Computed values

Task: estimate the r2SCAN meta-GGA result for 1T-SnS₂ (on the r2SCAN+D4 structure) (remark: of the electrons alone, at long wavelengths).
Answer: refractive index 2.57 and birefringence 0.486
In the lab, SnS2 (P-3m1) shows a refractive index of 2.72 (CdI2 type, single crystal, at 2100 nm, in the basal plane, 300 K, reflectivity) and a size of the birefringence of 0.69 (CdI2 type, single crystal, at 690 nm).